Calculated properties

crystal  space group  system  method  result
Hf4ZrSe8Te2  P3m1  at 8 GPa  HSE  near-Fermi-level density of states (DOS, window half-width ≈ 0.4 eV) 0.136 states/eV per atom
VF₃  Pm-3m  90° spin spiral  r²SCAN  net spin moment 0.0 Bohr magnetons per atom